Computed values

Q: What does rVV10 give for Hf₃S₆Se₄Zr₂ (P3m1) (at 0.5 gigapascals)?
A: The lowest zone-centre optic mode frequency (negative when imaginary) is 14.20 cm^-1.

Task: estimate the PBEsol result for BaO₄Y₂ (Cmcm) (cell parameters taken from BaLa₂O₄).
Answer: lowest zone-centre optic mode frequency (negative when imaginary) -118.6 cm^-1

Task: estimate the LDA result for AgSb₂Sn (Cmmm).
Answer: lowest zone-centre optic mode frequency (negative when imaginary) 54.88 cm^-1

Q: What does PBEsol give for Pb₇Sn₃ (C2/m) ((001) plane strained biaxially by +2%, remaining dimensions unchanged)?
A: The lowest zone-centre optic mode frequency (negative when imaginary) is 22.63 cm^-1.